Simulation summary

Q: What does r2SCAN give for an additional N atom in a-Ta2N (1.99, 2.13 and 2.17 Å from nearby tantalum atoms, at the highest TS of one cell's lowest-barrier percolating path) (remark: a learned potential made the glass)?
A: The imaginary vibrational frequency of N in the fixed host (lowest of three modes) is 292 cm⁻¹, the second-highest of the three vibrational frequencies of N in the frozen host is 501 cm⁻¹ and the frequency of the highest of three localized N vibrations with the host held fixed is 694 cm⁻¹.